Calculated properties

When the (B_{In}–H_{i}) defect complex in ZB InP (charge -1, C3v symmetry, local vibrational mode: the 7th highest of 7 found about its light atoms, 2-fold degenerate, in a phonon gap) is calculated with r2SCAN (remark: its lab check passed, but had no case like this; the defect has a further local mode, which wasn't calculated), the ¹¹B→¹⁰B isotope shift of the harmonic frequency for the defect's B atom is 1.2 1/cm.
We ran r2SCAN on the (C_{S}–Ti_{Mo}) defect complex in molybdenite (MoS2) [P6_3/mmc] (2H polytype, at the measured lattice, charge 0, Cs symmetry, local vibrational mode: the 2nd highest of 3) and found that its harmonic isotope shift ν(¹³C) − ν(¹²C) for substitution of the defect C atom is -18.7 1/cm.
When the (Ca_{Ga}–Si_{Ga}) defect complex in wurtzite GaN (charge 0, C1 symmetry, local vibrational mode: the 4th highest of 9, mostly of atoms other than the defect's Si) is calculated with r2SCAN (remark: may lie within the host's longitudinal optical band), the change in harmonic wavenumber when the defect's silicon-28 atom is replaced by silicon-30 is -1.9 1/cm.
We ran r2SCAN on O_{As} in zinc-blende AlAs (charge +1, C3v symmetry, local vibrational mode: the 4th highest of 5, in a phonon gap) (remark: its lab check passed, but had no case like this; the structure may be metastable in r2SCAN) and found that its harmonic ¹⁶O → ¹⁸O isotope shift for the defect O atom is -8.7 1/cm.